Calculated properties

## Hf3S [Cmcm, no. 63], helium interstitial
r2SCAN meta-GGA results
He-induced change in net cell magnetic moment (one atom added): 0.00 μB

## VP2 [C2/m, no. 12], helium interstitial
r2SCAN meta-GGA results
He-induced change in net cell magnetic moment (one atom added): 0.00 μB

## GaZrHf2N [Cmcm, no. 63], helium interstitial
r2SCAN meta-GGA results
He-induced change in net cell magnetic moment (one atom added): 0.00 μB

## SrZnO2 [Pnma], interstitial He
r2SCAN meta-GGA results
He-induced change in net cell magnetic moment (one atom added): 0.00 μB